Computed values

DFT (PBEsol) predicts that ordered Mg0.5Cd0.5Te in P3m1 has a maximum zone-centre vibrational frequency of the computational cell of 246.9 1/cm.
DFT (PBEsol) predicts that a neutral interstitial F atom in ordered In0.5Ga0.5AlO3 in P1 (30-atom cell) (remark: doubtful: it relaxed to a cell whose proportions differ from the given one's by over 8%) has a calculated largest eigenvalue gap in the neighborhood of the Fermi level of 1.700 eV and a calculated HOMO-LUMO energy gap ΔE_HL of 0.208 eV.
DFT (PBEsol) predicts that a neutral Y monovacancy in Al3YO6 in R3 (40-atom cell, from the pure elements) has a formation enthalpy of 12.71 eV.
DFT (PBEsol) predicts that a neutral Al monovacancy (site 2 of 2) in AlGa2N3 in P3m1 (48-atom cell) has an average outward displacement of the defect's nearest neighbors of 0.212 Å and a max. displacement of host atoms of 0.222 Å.
PET-OMat-S (machine-learned potential) predicts that Ga5AlAs4Sb2 in P1 has a polycrystalline longitudinal elastic wave velocity v_l of 4.525 km s⁻¹, a polycrystalline transverse sound velocity of 2.662 km s⁻¹ and a θ_D from the mean sound velocity of 297.5 K.
DFT-LDA predicts that the (11-20) face of ScInCu2O4 in P-3m1 (4.9 Å film) (remark: doubtful: it includes the strain energy of another functional's geometry) has a surface energy σ of 1.31 J m-2.
RPBE predicts that a neutral N monovacancy (site 1 of 4) in alpha-Ge3N4 (28-atom cell, N-rich) (remark: doubtful: it includes the strain energy of another functional's geometry) has a formation enthalpy of 1.54 eV.
DFT-LDA gives a sheet of HfZrSe3Te in Pm (1 layer) (remark: doubtful) a density of electronic states g(E) within roughly 0.2 eV on either side of the Fermi level of 0.131 states/eV per atom.
LDA (VWN) predicts that CsCl-type MgAu has a density of electronic states g(E) within roughly 0.2 eV on either side of the Fermi level of 0.281 states/eV per atom and a mean Fermi speed of 13.47 10⁵ m/s.
vdW-DF-cx predicts that geikielite (TiMgO3) has a calculated minimum vertical band gap of 3.567 eV. In experiments on it, the band gap is 3.7 eV (geikielite).
HSE03 predicts that a neutral S vacancy (next to 2 Nb and 1 Sn) in SnNbVS6 in Cm (27-atom cell) has a net spin magnetisation per cell of 5.948 Bohr magnetons and a largest single-site spin moment (m_max) of 1.536 Bohr magnetons.
optB88-vdW gives the (1 1 0) face of rutile-type RhO2 (12.7 Å film) a surface energy σ of 1.55 J m-2.